Calculated properties

Within r2SCAN+rVV10 on rescaled PBEsol geometries, the step along [010] on the Al-ended (100) surface of NiAl (space group Pm-3m) (unreconstructed, one layer high, from the vicinal (301) surface with terraces 8.6 Å wide, second lowest-energy edge termination in PBEsol at midway chemical potentials, whose least coordinated atom is Al with 6 neighbours, with 0.5 more Al atoms per period than the crystal and its terraces would have) (remark: this method missed its lab check; may include a rearrangement that the flat terrace's cell can't make) is found to have a formation energy per step period at the center of the chemical potential range bounded by the pure elements of 635 meV, a step formation energy β per unit length (chemical potentials halfway between the elemental limits) of 222.2 meV/Å, a step energy per repeat unit under Ni-rich conditions (Δμ_Ni = 0 relative to elemental Ni) of 979 meV and a step energy per repeat unit under Al-rich conditions (Δμ_Al = 0 relative to elemental Al) of 290 meV.
Within r2SCAN+rVV10 on rescaled PBEsol geometries, the [010]-oriented step edge on the (100) face of aluminium (space group Fm-3m, #225) (non-reconstructed (401) vicinal slab, 1 ML step height, 8.0 Å terrace width) (remark: this method missed its lab check; not converged with the slab's thickness or the k-mesh) is found to have an energy to form one repeat length of step edge of 247 meV and a step formation energy β per unit length of 62.1 meV/Å.